According to a collision-limit estimate on ωB97M-V//PBE0-D3(BJ), the gas-phase reaction NiCl2(AsH3) → NiCl2 + AsH3 (remark: not checked against measurements) has a log10 of an upper bound on the high-pressure rate constant in s⁻¹ (200 °C) of 8.9, a log10 of an upper bound on the high-pressure rate constant in s⁻¹ (300 °C) of 10.0 and a log10 of an upper bound on the high-pressure rate constant in s⁻¹ (400 °C) of 10.8.

According to r²SCAN+rVV10 + harmonic transition-state theory on rescaled rev-vdW-DF2 geometries and vibrations, outward diffusion of O at the Al-terminated γ-TiAl(110) surface (indices of the four-atom cell, 1.5 O atoms/nm², from its most stable site up to 2.15 Å deep to that on the surface) (remark: not checked against measurements; the slab may have a lower magnetic state) has a log10 of the rate constant in s⁻¹ (200 °C) of 0.6, a log10 of the rate constant in s⁻¹ (300 °C) of 2.8 and a log10 of the rate constant in s⁻¹ (400 °C) of 4.3.